Computed values

| formula | symmetry | method | remark | result |
|---|---|---|---|---|
| Rh2TiSb | I4/mmm | r2SCAN | - | electrons per atom (filled shells, Rh 4d) 8.5; band centre from the Fermi level (filled shells, Rh 4d) -3.09 eV; electrons per atom (filled shells, Ti 3d) 2.9; band centre from the Fermi level (filled shells, Ti 3d) -2.60 eV; electrons per atom (filled shells, Sb 5s) 1.5; band centre from the Fermi level (filled shells, Sb 5s) -11.25 eV |
| potassium selenocyanate | P21/c | r2SCAN+rVV10 | - | field gradient Vzz (K) -1.10 ×10²¹ V/m²; field gradient's asymmetry (K) 0.66; quadrupole coupling size (K) 1.60 MHz; highest NQR line (K) 0.855 MHz; field gradient Vzz (C) -3.46 ×10²¹ V/m²; field gradient's asymmetry (C) 0.05 |
| NaTlTiF6 | P312 | r2SCAN | - | electron mass (along c) 17 m_e |
| Zn28In | I-43m | r2SCAN | - | interband ε2 (3 eV) 6.2; interband ε2 (5 eV) 1.3 |
| La3Pd3Al | Cmcm | r2SCAN | - | reflectance (450 nm) 41 %; reflectance (550 nm) 57 %; reflectance (633 nm) 62 %; reflectance (650 nm) 62 % |
| Cs2Li2BaBr6 | C2/m | r2SCAN+rVV10 | - | mean Bader charge (Cs) 0.86 e; mean Bader charge (Li) 0.89 e; mean Bader charge (Ba) 1.56 e; mean Bader charge (Br) -0.85 e |
| Mg16PtAl12 | Cm | r2SCAN | - | elastic constant (C44) 36.9 GPa; elastic constant (C55) 27.4 GPa; elastic constant (C66) 21.0 GPa; elastic constant (C15) -1.6 GPa; elastic constant (C25) -0.5 GPa; elastic constant (C35) -3.6 GPa |
| YNi4 | C2/m | r2SCAN | - | plasma frequency 3.20 eV; rms Fermi velocity 2.62 ×10⁵ m/s; resistivity times mean free path 14.5 ×10⁻¹⁶ Ω m²; lowest plasma frequency 2.82 eV; highest plasma frequency 3.43 eV; resistivity times mean free path along best axis 12.6 ×10⁻¹⁶ Ω m² |
| BaAuSbSe3 | P21/m | r2SCAN+rVV10 | - | elastic constant (C11) 43.1 GPa; elastic constant (C12) 31.4 GPa; elastic constant (C13) 30.9 GPa; elastic constant (C22) 84.3 GPa; elastic constant (C23) 27.3 GPa; elastic constant (C33) 77.5 GPa |
| Pb2MgBr6 | C2/m | r2SCAN+rVV10 | - | mean Bader basin volume (Pb) 24.1 Å³; mean Bader basin volume (Mg) 6.1 Å³; mean Bader basin volume (Br) 35.3 Å³ |
| BiPdSbO6 | P-31c | r2SCAN shifted to the HSE06 gap | - | refractive index at long wavelengths 2.51; electronic permittivity 6.31; refractive index at 589 nm 2.78; birefringence at long wavelengths 0.090; birefringence at 589 nm 0.079; onset of direct absorption at 1 per μm 2.50 eV |
| NdAgAs2 | P4/nmm | r2SCAN | - | band centre from the Fermi level (filled shells, As 4p) -2.53 eV |
| CsTl3U2Te6 | C2/m | r2SCAN+rVV10 | - | electrons per atom (filled shells, Cs 5p) 6.0; band centre from the valence band top (filled shells, Cs 5p) -8.47 eV; electrons per atom (filled shells, Tl 6s) 1.9; band centre from the valence band top (filled shells, Tl 6s) -4.98 eV; electrons per atom (filled shells, Tl 6p) 1.1; electrons per atom (filled shells, U 6d) 2.4 |
| Na2Mg2US6 | C2/m | r2SCAN | - | hole mass (along b) 0.60 m_e; hole mass (at 12° from [101]) 1.9 m_e; hole mass (at 16° from [10−1]) 7.5 m_e |
| BaLaCuRuO6 | P1 | HSE06 | - | calculated band gap 2.49 eV |
| LiMnIrH6 | F-43m | r2SCAN with spin–orbit coupling | - | magnetic anisotropy constant 0.64 MJ/m³; magnetic anisotropy energy 0.28 meV per magnetic atom |
| Sc4C2Bi | R-3m | r2SCAN | - | nearest neighbours (Sc–C) 2.27 Å; nearest neighbours (Sc–Bi) 3.21 Å |
| CoUI6 | P-1 | r2SCAN+U+rVV10 shifted to the HSE06 gap | - | refractive index at long wavelengths 2.12; electronic permittivity 4.49; refractive index at 589 nm 2.22; birefringence at long wavelengths 0.121; birefringence at 589 nm 0.156; onset of direct absorption at 1 per μm 2.65 eV |
| Y4Ag3Ga | R-3m | r2SCAN | - | shear modulus 28.8 GPa; Young's modulus 76.3 GPa; Poisson ratio 0.32; density 6.58 g/cm³; hydrostatic bulk modulus 72.1 GPa; universal anisotropy index 0.45 |
| Ti2VCo3 | P-3m1 | r2SCAN | - | interband ε2 (3 eV) 32; interband ε2 (5 eV) 11 |
| FrTl2F7 | Cmmm | r2SCAN | - | mean Bader basin volume (Fr) 38.6 Å³; mean Bader basin volume (Tl) 14.4 Å³; mean Bader basin volume (F) 15.3 Å³ |
| Ti6PdBi2 | P-62m | r2SCAN | - | states at Fermi level with spin-orbit coupling 0.65 per eV per atom |
| LaCo2AlC | Cmcm | r2SCAN | - | resistivity times mean free path along worst axis 41.3 ×10⁻¹⁶ Ω m² |
| Ag2CuSnS4 | I-4 | r2SCAN | - | bulk modulus 66 GPa |
| CsSrMnCl6 | C2 | r2SCAN+U+rVV10 | - | energy of formation -1.97 eV per atom |
| RbGeON | Pca21 | r2SCAN | - | electrons per atom (filled shells, O 2p) 5.2; band centre from the valence band top (filled shells, O 2p) -1.51 eV; electrons per atom (filled shells, N 2p) 4.4; band centre from the valence band top (filled shells, N 2p) -2.87 eV |
| Cs3Ag2CaBr9 | P-3m1 | r2SCAN+rVV10 | - | field gradient Vzz (Ag) -0.56 ×10²¹ V/m²; field gradient's asymmetry (Ag) 0.00; field gradient Vzz (Ca) -0.49 ×10²¹ V/m²; field gradient's asymmetry (Ca) 0.00; quadrupole coupling size (Ca) 0.484 MHz; highest NQR line (Ca) 0.104 MHz |
| Sc2Fe6Ge3 | P-62m | r2SCAN | - | nearest neighbours (Fe–Fe) 2.35 Å; nearest neighbours (Fe–Ge) 2.42 Å; nearest neighbours (Sc–Ge) 2.88 Å |
| CaSc4Rh5 | P4/mmm | r2SCAN | - | reflectance (450 nm) 27 %; reflectance (550 nm) 51 %; reflectance (633 nm) 61 %; reflectance (650 nm) 62 % |
| Sn4GeTe4Se | R3m | r2SCAN+rVV10 | - | mean electron mass 0.21 electron masses |
| PMW | Pnma | HSE06 | - | calculated band gap 3.46 eV |
| LaZrP2 | R-3m | r2SCAN | metallic, and in good metals electrons carry most of the heat | bulk over shear modulus 1.63; longitudinal sound speed 5.95 km/s; transverse sound speed 3.45 km/s; mean sound speed 3.83 km/s; Debye temperature 404 K; minimum lattice thermal conductivity 0.90 W/(m K) |